First-principles data

At the r2SCAN meta-GGA level, Mg4Pt15In (space group P4/mmm) shows a mean Bader atomic volume of magnesium of 4.9 Å^3, a mean Bader atomic volume of platinum of 18.3 Å^3 and a mean Bader atomic volume of indium of 12.7 Å^3.
At the r2SCAN meta-GGA level, Mg7Al22O40 (space group Cm) shows an energy offset between the first and second valence bands of 0.21 eV.